Computed values

Crystal; Space group; Case; Method; Remark; Overall reaction energy per atom removed [eV]
bare α-Al2O3(0001); -; reaction Al* + 3 HCl(g) + 2 PEt3(g) → Al vacancy holding 3 H + AlCl3(PEt3)2(g) at a top Al atom (originally bonded to 3 O), 1.37 nm² cell; RPBE//r²SCAN+rVV10; not checked against measurements; -2.51
sixfold-coordinated site on the α-AlF3 (01-12) surface; -; reaction Al* + 3 F* + 2 NMe3(g) → Al vacancy + AlF3(NMe3)2(g) at a top Al atom (originally bonded to 6 F), 1.92 nm² cell; r²SCAN+rVV10; not checked against measurements; 2.54
F-terminated m-HfO2(-111) (18.3 F nm⁻²); -; "reaction Hf* + 4 F* + 2 Hdmae(g) → Hf vacancy + HfF2(dmae)2(g) + 2 HF(g) (dmae = 2-dimethylaminoethoxide) at a top Hf atom (originally bonded to 6 F; already out on the surface, 6.3 Å from its lattice site), in a rebuilt form of the surface, 1.31 nm² cell"; ωB97M-V//r²SCAN+rVV10; "r2SCAN+rVV10 missed its lab check on which materials etch; the last uptake includes an O atom's return to its site; the surface has many rebuilt forms, and lower ones may exist; the surface is metastable, as it has a lower form"; 2.11
ZnF2(110) plus one ZnF2 unit; -; reaction Zn* + 2 F* + H(Me2amd)(g) → ZnF(Me2amd)(g) + HF(g) (Me2amd = N,N'-dimethylacetamidinate) at the added Zn atom (originally bonded to 5 F), 1.65 nm² cell; RPBE//r²SCAN+rVV10; r2SCAN+rVV10 missed its lab check on which materials etch; 0.76
solid SnF4; I4/mmm; etch reaction SnF4(s) + 2 CO(g) → SnF4(CO)2(g); ωB97M-V//r²SCAN+rVV10; only r2SCAN+rVV10 has a lab check's verdict; 1.50
F-covered bixbyite Y2O3(111) with 3.1 F atoms per nm²; -; reaction Y* + 3 F* + 3 SiH4(g) → Y vacancy + YH3(g) + 3 SiH3F(g) at a top Y atom (originally bonded to 3 O and 3 F), 1.94 nm² cell; rev-vdW-DF2//r²SCAN+rVV10; r2SCAN+rVV10 missed its lab check on which materials etch; 11.96
MgF2(110); -; reaction Mg* + 2 F* + 2 CH3OH(g) → Mg vacancy + Mg(OCH3)2(g) + 2 HF(g) at a top Mg atom (originally bonded to 5 F), 1.58 nm² cell; HSE06-D3(BJ)//r²SCAN+rVV10; r2SCAN+rVV10 missed its lab check on which materials etch; 7.25
amorphous HfOF2; -; reaction Hf* + 4 F* + Zn(C2H5)2(g) → Hf vacancy + HfF3(C2H5)(g) + ZnF(C2H5)(g) at a top Hf atom (originally bonded to 6 F), 1.39 nm² cell; ωB97M-V//r²SCAN+rVV10; "r2SCAN+rVV10 missed its lab check on which materials etch; one site of one small amorphous model"; 4.10
MnCl2(10-14); -; reaction Mn* + 2 Cl* + dmpe(g) → Mn vacancy + MnCl2(dmpe)(g) (dmpe = 1,2-bis(dimethylphosphino)ethane) at a top Mn atom (originally bonded to 5 Cl), 1.58 nm² cell; ωB97M-V//r²SCAN+rVV10; not checked against measurements; 1.26
ScF3(100), fivefold site; -; reaction Sc* + 3 F* + 2 Hdmae(g) → Sc vacancy + ScF(dmae)2(g) + 2 HF(g) (dmae = 2-dimethylaminoethoxide) at a top Sc atom (originally bonded to 5 F), 1.62 nm² cell; RPBE//r²SCAN+rVV10; "r2SCAN+rVV10 missed its lab check on which materials etch; includes a rearrangement of the surface; the vacancy's form may be peculiar to r2SCAN+rVV10"; 4.80
fluorinated rutile SnO2(110), with 9.3 F per nm²; -; reaction Sn* + 4 F* + 2 HI(g) → Sn vacancy + SnF2I2(g) + 2 HF(g) at a top Sn atom (originally bonded to 5 O and 1 F), 1.29 nm² cell; rev-vdW-DF2//r²SCAN+rVV10; "r2SCAN+rVV10 missed its lab check on which materials etch; sensitive to the slab's thickness"; 3.29
CuCl2(001); -; reaction Cu* + 2 Cl* + CNCH3(g) → Cu vacancy + CuCl2(CNCH3)(g) at a top Cu atom (originally bonded to 4 Cl), 1.67 nm² cell; HSE06-D3(BJ)//r²SCAN+rVV10; "not checked against measurements; a lower magnetic state may exist; its electronic state is in doubt"; 2.37